We ran LAK on r2SCAN geometries on a Zn atom (bonded to 5 O; 3.36 Å from the defect) at interstitial H (charge -1; as H on metal; nearest metals Zn at 1.7 Å, In at 1.9 Å, Zn at 2.6 Å, Zn at 3.4 Å and Ga at 3.4 Å) in amorphous InGaZnO4 (remark: such values missed their lab check; a learned potential made the glass; usually not the lowest form at this charge) and found that its quadrupole coupling C_Q of ⁶⁷Zn is 5.3 MHz.